At the r2SCAN level, TaFeNi14 (P4/mmm) shows a Ta 5d projected DOS at the Fermi level (states/eV per Ta atom) of 0.44, a Fe 3d projected DOS at the Fermi level (states/eV per Fe atom) of 0.42 and a Ni 3d projected DOS at the Fermi level (states/eV per Ni atom) of 1.15.